the cubic Mg-Sc-Ir-Ni compound MgScIrNi(110) surface (space group F$\bar{4}$3m) (4.4 Å film) was studied in r2SCAN, where its DOS near E$_F$ (about ±0.2 eV) equals 0.420 states/eV per atom.
monoclinic scandium bismuth sulfide ScBi$_3$S$_6$ (space group P2$_1$/m) was studied in PET-OMAD-S+D3(BJ) (machine-learned potential), where its mean atomic volume equals 22 Å³/atom.
Within r2SCAN+SOC, BaIn2Ga (space group Amm2) (remark: doubtful: it includes the strain energy of another functional's geometry) is found to have a formation energy per atom of -0.4 eV atom⁻¹.
The (11-20) surface of PtPd2Ge4 (space group R-3m) (9.8 Å film) was studied in HSE03, where its DOS near E$_F$ (about ±0.2 eV) equals 0.309 states/eV per atom.
Within LDA, substitutional Te on the Lu site in M'-LuTaO$_4$ (space group P2/c) (1 in 4) (remark: doubtful) is found to have a total spin magnetic moment of the cell of 0.099 μB and a maximum local spin moment of 0.024 μB.
Within PBEsol, substitutional Cl on the O site in tetragonal gadolinium tin oxide GdSnO (space group P4/nmm) (1 in 8) (remark: doubtful) is found to have a total spin magnetic moment of the cell of 55.74 μB.
Within rVV10, Ga₃TeSeS (space group Cm, no. 8) is found to have a formation energy per atom of -0.5 eV atom⁻¹.
hexagonal Ba-Mg compound BaMg$_2$ (space group P6$_3$/mmc) was studied in r2SCAN, where its DOS near E$_F$ (about ±0.4 eV) equals 0.792 states/eV per atom.